{"compound": "amorphous InGaZnO4 cooled from the melt at 3 K/ps", "system": "H atom (neighbours Zn at 1.57 Å (which has 3 O), Zn at 1.80 Å (3 O); nearest O at 2.19 and 2.84 Å) at an O vacancy holding one H (charge 0; as H on metal; the missing O was bonded to 2 In and 1 Zn; nearest metals In at 1.9 Å, In at 2.1 Å, Zn at 2.1 Å, Ga at 3.3 Å and Zn at 3.4 Å)", "method": "r²SCAN", "remark": "a learned potential made the glass; it may ionize in a larger cell; this form is never the stable one in HSE06", "s-like net spin within the atom's PAW radius [electrons]": 0.020}
{"compound": "zinc-blende GaAs", "space_group": "F-43m, no. 216", "system": "vacancy–Te complex (V_Ga–Te_As), charge 0, spin 1, about C3v symmetry, nucleus: Ga with 4 As at 2.45 to 2.48 Å, 2.46 Å from the atom with the most spin, mean of 6 alike", "method": "HSE", "remark": "the ground state is unsure; probably depends on the cell's size", "atomic spin population (Voronoi partitioning) [electrons]": 0.024, "spin-up minus spin-down s occupation in the atom's PAW sphere [electrons]": -0.001, "atomic p spin population ρp (PAW sphere) [electrons]": 0.014, "d-projected spin magnetization within the atom's PAW sphere [electrons]": 0.008}
{"compound": "acac adsorbed on Al-terminated θ-CuAl2(001) precovered with 8.2 O per nm²", "system": "1.83 nm² cell, acac: acetylacetonate", "method": "rev-vdW-DF2", "remark": "the surface itself rearranges; the layer rearranges into a lower form than its reference; the layer has a lower arrangement that the search missed; the search may have missed a lower arrangement of the layer", "net adsorbate charge (Bader partitioning of the electron density) [e]": -2.30, "adsorption-induced work function change [eV]": -0.17, "wavenumber of the stiffest harmonic adsorbate mode [1/cm]": 3050}
{"compound": "InGaZnO4 (R3m) with Nb on 4% of the Ga sites (4.9×10²⁰ cm⁻³)", "system": "crystal with Ga and Zn in separate layers, periodic array of neutral dopants, at the undoped r2SCAN lattice, site symmetry m, no spin-orbit coupling", "method": "r²SCAN", "remark": "the same calculation in HSE06 missed its lab check", "calculated doped-minus-undoped band gap difference using the host-like band edges [eV]": 0.005}
{"compound": "Al(hfac)(CH3)2 adsorbed on Al/Cu-terminated η2-CuAl(001) (axes b < c < a)", "system": "hfac: hexafluoroacetylacetonate", "method": "rev-vdW-DF2", "longest carbon-fluorine bond length in the adsorbate [Å]": 1.37}
{"compound": "bare CoSi2(111), ending in a Si-Co-Si trilayer", "system": "Hf atom (in HfI3; bonded to 3 I, and to 4 Si and 3 Co of the surface) of reacted HfI4 (split into HfI3 (on Co and Si) and I (on Co and Si)), coverage 0.91 per nm²", "method": "r2SCAN+rVV10", "remark": "other products may be lower", "shortest Hf–I bond length [Å]": 2.74, "length of the longest hafnium–iodine bond [Å]": 2.89, "shortest Hf–Si_surf bond distance [Å]": 2.69, "Hf-Si bond length to surface (max) [Å]": 3.05, "shortest Hf–Co_surf bond distance [Å]": 2.91, "Hf-Co bond length to surface (max) [Å]": 3.10}
{"compound": "alpha-Al2O3", "space_group": "R-3c", "system": "interstitial Co, charge 0, spin 1/2, about C1 symmetry, nucleus: Al with 6 O at 1.89 to 1.95 Å, 2.31 Å from the atom with the most spin", "method": "r2SCAN on HSE06 geometries", "remark": "this charge is never the stable one; the isotropic part lacks core polarization", "²⁷Al Fermi contact coupling A_iso [MHz]": -13.0, "b(²⁷Al) = (A∥ − A_iso)/2 [MHz]": 1.24}
{"compound": "cubic Ni", "space_group": "Fm-3m, no. 225", "system": "vacancy-trapped iodine, ferromagnetic host with equilibrated vacancies, in 1 bar HI + 1 bar H2, compound phases excluded", "method": "r2SCAN on rescaled RPBE geometries", "remark": "not checked against measurements; this functional tends to overestimate metals' moments", "log10 of the iodine solubility (atoms per host atom) at 100 °C": -47.4, "log10 of the iodine solubility (atoms per host atom) at 400 °C": -28.6, "log10 of the iodine solubility (atoms per host atom) at 800 °C": -19.7}
{"compound": "Ge(100)-(2×1) with one SH and one H on each dimer (SH all on the same side of the row) and adsorbed O2", "system": "molecular adsorption, coverage 0.78 nm⁻²", "method": "r2SCAN+rVV10", "remark": "at best metastable, as a reacted form is lower in r2SCAN+rVV10", "Bader net charge on the adsorbed molecule or its fragments [e]": -0.02, "change in vacuum level on adsorption [eV]": -0.01, "size of the Hirshfeld-partitioned spin moment on the adsorbed species [Bohr magnetons]": 1.98}
{"compound": "the reaction (CH3)3CNH2* → CH3C(CH2)(CH3)NH2* + H* on Ru(0001) precovered with 1.3 cod per nm²", "system": "1.59 nm² cell, cod: 1,5-cyclooctadiene", "method": "harmonic transition-state theory on optB88-vdW//rev-vdW-DF2", "remark": "the same calculation in rev-vdW-DF2 missed its lab check on clean surfaces' barriers; may be too fast, as any rise to the separated fragments isn't counted", "log10 of the forward rate constant in s⁻¹ at 200 °C": 4.4, "log10 of the forward rate constant in s⁻¹ at 300 °C": 5.8, "log10 of the forward rate constant in s⁻¹ at 400 °C": 6.9}
{"compound": "the reaction CH2CCH2* → CH2CCH* + H* on Co(0001)", "method": "r2SCAN+rVV10//rev-vdW-DF2", "remark": "the same calculation in rev-vdW-DF2 missed its lab check; the program warned about an electronic state; the saddle is mainly another motion than the bond's breaking", "activation energy from the adsorbed reactant [eV]": 0.19}
{"compound": "monoclinic ZrO2", "space_group": "P2_1/c, no. 14", "system": "Sc–N complex (Sc_Zr–N_O), charge -1, spin 1/2, on the O site with 4 Zr at a mean 2.21 Å, about C1 symmetry, nucleus: O with 4 Zr at 2.14 to 2.32 Å, 2.63 Å from the atom with the most spin", "method": "HSE", "remark": "this charge is never the stable one", "¹⁷O principal hyperfine coupling constant (smallest in magnitude) [MHz]": -5.95, "intermediate-magnitude principal value of the ¹⁷O hyperfine tensor [MHz]": -6.01, "principal component of A(¹⁷O) with the largest absolute value [MHz]": -18.7, "core-polarisation term of the isotropic ¹⁷O HFCC [MHz]": 3.22}